First-principles data

| Compound | Space group | expt. | Functional | Result |
|---|---|---|---|---|
| Cl4I2Rb2Re | C2/m | - | r2SCAN+rVV10 | shortest Re–Cl distance 2.37 Å; shortest Re–I distance 2.73 Å; shortest Rb–Cl distance 3.45 Å |
| CaO8P2V2 | C2/c | - | r2SCAN+U shifted to the HSE06 gap | E_onset (direct absorption, α = 1/μm) 3.74 eV; theoretical absorption onset relative to the band gap 0.74 eV; E_onset (direct absorption, α = 10/μm) 6.08 eV; coefficient of direct absorption for 589 nm light 0.00 per μm; η_max of an ideal 0.5 μm thick solar cell (direct transitions only) 0.4 % |
| GaSeY2 | Cmcm | - | r2SCAN | ħω_p 3.09 eV; Fermi velocity v_F (rms) 4.75 ×10⁵ m/s; ρλ 25.6 ×10⁻¹⁶ Ω m²; minimum unscreened plasma frequency 2.39 eV; ħω_p (max) 3.90 eV; ρλ product along the best axis 16.6 ×10⁻¹⁶ Ω m² |
| Ba3BiPu2O9 | P-3m1 | - | HSE06 | theoretical VBM–CBM gap 2.03 eV |
| IrPd2Zn8 | Immm | - | r2SCAN | density of states at the Fermi energy 0.30 per eV per atom |
| Cs8Ir3O8 | C2/m | - | r2SCAN+rVV10 | average volume per atom 26.8 Å³/atom |
| YAsS | I4/mmm | - | r2SCAN | Y 4d projected DOS at the Fermi level (states/eV per Y atom) 0.017; As 4s projected DOS at the Fermi level (states/eV per As atom) 0.027; As 4p projected DOS at the Fermi level (states/eV per As atom) 0.19; S 3p projected DOS at the Fermi level (states/eV per S atom) 0.010 |
| Ag2CdS4Sn | Pmn21 | - | r2SCAN+rVV10 | bulk modulus 59 GPa |
| BaBr6K2Mn | P21/c | - | r2SCAN+U+rVV10 | per-atom electron population of the occupied Br(4p) states 5.7; DOS-weighted average of E − E_VBM over occupied Br 4p states -1.38 eV |
| Cs2Th(NO3)6 | P21/c | Cs2Th(NO3)6 (phase not stated): density 3.642 g/cm³ | r2SCAN | hull distance 0.0 meV atom⁻¹; E_coh 4.27 eV per atom; ρ 3.58 g/cm^3; E_form (SOC) -1.041 eV per atom |
| In3N2Sc7 | Cmmm | - | r2SCAN | L* value 74; CIE 1976 a* coordinate 3; b* value -1; chroma C* 3 |
| Ni2SnY | Fm-3m | - | r2SCAN | bare Drude plasma energy 3.92 eV; energy of the lowest plasmon mode 14.25 eV; quasi-static Q_LSPR (−ε_1/ε_2) at 633 nm 0.30; percentage of solar radiation absorbed by an opaque slab 46 %; VLT (10 nm film) 37 %; average imaginary part of the interband relative permittivity (800–2500 nm) 29 |
| Al9CaFe | P63/mmc | - | r2SCAN | ρλ along the worst axis 20.9 ×10⁻¹⁶ Ω m² |
| lacroixite (AlFNaO4P) | - | - | r2SCAN | dE_g/dP 74.4 meV/GPa; theoretical slope of E_g versus the natural logarithm of volume -8.61 eV; theoretical a_V (lowest direct gap) -8.61 eV; bulk modulus 116 GPa |
| Al4Co3Pt | P4/mmm | - | r2SCAN | Curie-Weiss temperature θ_CW 176 K |
| LiRh2Si2 | P4/mbm | - | r2SCAN | bare Drude plasma energy 4.30 eV; minimum unscreened plasma energy over polarizations 4.23 eV; energy of the lowest plasmon mode 20.81 eV; percentage of solar radiation absorbed by an opaque slab 48 %; VLT (10 nm film) 33 %; spectral width of the hyperbolic regime 0.00 eV |
| AlBaS4Sb | P21/m | - | r2SCAN+rVV10 shifted to the HSE06 gap | n at 589 nm along the indicatrix axis 5° from the crystallographic c axis 2.47; refractive index at 589 nm for light polarized along b 2.52; refractive index at 589 nm nearly normal to the bc plane 2.53 |
| CdPb2S6U | R3 | - | r2SCAN+rVV10 | average Bader charge of Pb 1.14 e; average Bader charge of Cd 1.04 e; average Bader charge of U 2.17 e; average Bader charge of S -0.92 e |
| Br4MnSr | Cccm | - | r2SCAN+U+rVV10 | hull distance 71 meV atom⁻¹; ρ 3.69 g/cm^3 |
| Rb2BaAs2O6 | C2/m | - | r2SCAN | shortest As–O distance 1.68 Å; shortest Ba–O distance 2.64 Å; shortest Rb–O distance 3.01 Å |
| Ag2Cl8PbZr | P-1 | - | r2SCAN+rVV10 | silver electric field gradient (V_zz) -7.55 ×10²¹ V/m²; EFG asymmetry parameter η at the Ag site 0.43; lead electric field gradient (V_zz) -25.0 ×10²¹ V/m²; EFG asymmetry parameter η at the Pb site 0.74; zirconium electric field gradient (V_zz) 5.38 ×10²¹ V/m²; EFG asymmetry parameter η at the Zr site 0.63 |
| Sc2Pt2Zn | Immm | - | r2SCAN | average Bader charge of Sc 1.64 e; average Bader charge of Pt -1.70 e; average Bader charge of Zn 0.11 e |
| Br3I3Ti2 | P-62m | - | HSE06 | theoretical E_g (direct) 2.26 eV; theoretical band gap including spin-orbit coupling 2.23 eV |
| rhombohedral chromium(III) selenide | - | - | r2SCAN | magnetic moment at the Se site -0.14 μB |